Calculated properties

formula & symmetry & system & functional & remark & result & observed \\
\hline
KAlSeTe & I212121 & - & HSE06 & - & Voigt–Reuss–Hill shear modulus 9.00 GPa; Hill Young's modulus E_H 23.77 GPa; ν_VRH 0.320; v_L (polycrystal) 3.151 km/s; transverse wave speed c_T in a polycrystalline solid 1.621 km/s; elastic Debye temperature θ_D 168.4 K & - \\
FeCoPI & Pmm2 & sheet, 1 layer & rev-vdW-DF2 & doubtful & work function 3.28 eV & - \\
BaAgNiF6 & C2, no. 5 & - & PBEsol & - & mean atomic volume 16.2 Å^3/atom & - \\
SrYGa4 & I-4m2, no. 119 & Sc_Sr defect, 1 in 5 & PBEsol & - & substitution energy E_sub -0.18 eV & - \\
La3PSe2 & C2/m, no. 12 & - & r2SCAN & - & mean atomic volume 28.3 Å^3/atom & - \\
Y2AuP2O & C2/m & - & PBEsol & - & min. optical phonon freq. at Γ (imag. as negative) 36.81 cm^-1 & - \\
Y3Rh & Pnma, no. 62 & - & PBEsol & - & calculated band gap 0.00 eV & band gap 0 eV (a metal, no gap) \\
Ag3GaBi3S8 & R-3m, no. 166 & neutral O_i defect, 30-atom cell, from the pure elements & r2SCAN & - & formation energy E_f -0.61 eV & - \\